First-principles data

crystal, symmetry, case, functional, N(E) within ~0.4 eV of E_F [states/eV per atom]
Li2AgAl, F-43m, "neutral Al-on-Li antisite (next to 4 Al and 4 Li), 32-atom cell", LDA, 0.307
TiNb2CN2, P-3m1, -, RPBE, 0.435